HSE12 predicts that Sn4GeSeTe4 in R3m has a computed band gap Eg of 0.48 eV.
LAK predicts that ordered InSb₀.₂₅As₀.₇₅ in Pm-3m has a computed band gap Eg of 0.00 eV.